Computed values

* orthorhombic IrGa2 in Pnma, #62: r2SCAN permittivity at 633 nm (ε1) 14, permittivity at 633 nm (ε2) 14
* cubic Ba2YReO6 in Fm-3m, #225: r2SCAN permittivity at 633 nm (ε1) 4.1, permittivity at 633 nm (ε2) 0.05
* orthorhombic Ca5Mg2Al in Pbam, #55: r2SCAN permittivity at 633 nm (ε1) -8.4, permittivity at 633 nm (ε2) 8.0
* cubic ScBe13 in Fm-3c, #226: r2SCAN permittivity at 633 nm (ε1) 4.5, permittivity at 633 nm (ε2) 19
* C15 CaPd2 in Fd-3m: r2SCAN permittivity at 633 nm (ε1) -9.6, permittivity at 633 nm (ε2) 15
* V6MoAl in Pm-3: r2SCAN permittivity at 633 nm (ε1) -10, permittivity at 633 nm (ε2) 28
* Mg8In3Ga2 in Cmmm: r2SCAN permittivity at 633 nm (ε1) -2.3, permittivity at 633 nm (ε2) 33
* orthorhombic CoRu in Pmma, #51: r2SCAN permittivity at 633 nm (ε1) -11, permittivity at 633 nm (ε2) 43